Ca2CuZn2P3 in P63/mmc by r2SCAN meta-GGA -> formation energy -0.9 eV per atom
Ba4Pt9Au3 in R-3m by r2SCAN meta-GGA -> formation energy -0.7 eV per atom
Ge3Te4 in R-3m by optB86b-vdW -> formation energy -0.1 eV per atom
MnNiAl2 in P4/mmm by r2SCAN meta-GGA -> formation energy -0.5 eV per atom
Ba2CuMoO6 in Cmc21 by r2SCAN+U -> formation energy -2.3 eV per atom
BiSbAs in P-3m1 by r2SCAN+rVV10 -> formation energy 0.0 eV per atom
Y5Mg2In15Sn2N24 in P3 by r2SCAN meta-GGA -> formation energy -0.5 eV per atom
TiSnO4 in Pmma by r2SCAN+U -> formation energy -2.6 eV per atom
Ta3W4GeSi13 in C2 by r2SCAN+rVV10 -> formation energy -0.3 eV per atom
DySb2AsSe5S in P21/m by r2SCAN+rVV10 -> formation energy -0.7 eV per atom
Te2O5 in C2/c by r2SCAN+rVV10 -> formation energy -1.0 eV per atom
KCu2ScB2S6 in P-3 by HSE06 hybrid DFT -> formation energy -0.9 eV per atom
SbS2 in P-3m1 by r2SCAN+rVV10 -> formation energy -0.1 eV per atom
CmScRh2 in P4/mmm by r2SCAN meta-GGA -> formation energy -0.9 eV per atom
Rb4Hf4Ge3O16 in P-4 by r2SCANh -> formation energy -2.7 eV per atom
TlBi2 in P6/mmm by DFT (PBEsol) -> formation energy 0.0 eV per atom
TaMo2 in P4/mmm by r2SCAN meta-GGA -> formation energy -0.2 eV per atom
AlVWO6 in Pbcn by r2SCAN+U -> formation energy -2.6 eV per atom
LiY3C in Pm-3m by r2SCAN meta-GGA -> formation energy -0.1 eV per atom
PbP2N4 in Ama2 by r2SCAN meta-GGA -> formation energy -0.4 eV per atom
Hg3VO4 in P-3 by r2SCAN+U -> formation energy -1.2 eV per atom
Be3Al2SiS8 in P-4 by r2SCAN meta-GGA -> formation energy -1.1 eV per atom
TaGeAs in Pnma by r2SCAN meta-GGA -> formation energy -0.3 eV per atom
NaInP in C2/m by r2SCAN meta-GGA -> formation energy -0.5 eV per atom
Ba2BiHgO6 in I4/m by r2SCAN meta-GGA -> formation energy -1.7 eV per atom
D024 ZrPt3 by r2SCAN+rVV10 -> formation energy -1.1 eV per atom; vs expt.: formation enthalpy = -552 kJ/mol (298 K)
Cu2TiO3 in Pmmn by r2SCAN+U+rVV10 -> formation energy -1.7 eV per atom
PtSnSe3 in Pnma by r2SCAN+rVV10 -> formation energy -0.4 eV per atom
SO2 in Aea2 by HSE06+D3 -> formation energy -1.0 eV per atom
CoAu2AlO4 in P2/m by r2SCAN meta-GGA -> formation energy -1.5 eV per atom
Ca2CdO2Cl2 in C2/m by HSE06 hybrid DFT -> formation energy -2.3 eV per atom
Zr4TiTe4 in I4/m by vdW-DF-cx -> formation energy -0.9 eV per atom